Calculated properties

PET-OMat-S (machine-learned potential) run on Lu2TeSeH2 (space group P-6m2, #187), 1 + 1 superlattice finished: arithmetic mean of the Voigt and Reuss shear moduli = 54.16 GPa, Hill Young's modulus EH = 129.5 GPa, elastic stiffness c11 = 132.7 GPa, elastic stiffness c12 = 40.24 GPa, elastic stiffness c13 = 34.54 GPa, elastic stiffness c33 = 154.2 GPa
PET-OMat-S (machine-learned potential) run on Co4AlGa2Ge (space group Pmmm) finished: arithmetic mean of the Voigt and Reuss shear moduli = 49.98 GPa, Hill Young's modulus EH = 136.1 GPa, Γ-point frequency of the computational cell's topmost phonon branch = 334.0 cm⁻¹, Poisson's ratio (Hill) = 0.361, aggregate compressional wave velocity VP = 5.290 km s⁻¹, isotropic aggregate VS = 2.465 km s⁻¹